vdW-DF-C09 gives LuB2C(010) (Pbam) (13.5 Å film) a work function φ of 3.5 eV. rVV10+SOC gives a (111) surface slab of vanadium metal (V) (about 8 Å thick, with W for the outermost V) a work function φ of 4.4 eV. DFT-HSE06 predicts that Ag2BaGe2(100) (I4/mmm) (9.1 Å film) has a work function φ of 3.6 eV. DFT-HSE06 gives a (110) film of MgRuGa (about 14 Å thick) a work function φ of 4.2 eV. DFT-PBEsol gives the (100) surface of Y5SiSe5 (C2/m) (6.1 Å film) a work function φ of 3.6 eV. DFT-r2SCAN predicts that a two-dimensional (2D) nanosheet of W4NbS10 (Cm) (1 layer) has a work function φ of 5.9 eV. vdW-DF-C09 predicts that the (110) surface of HfTiMoNi (P4mm) (4.5 Å film) has a work function φ of 3.9 eV. r2SCAN+SOC gives the (110) surface of V3W5 (P4/mmm) (4.4 Å film) a work function φ of 4.8 eV.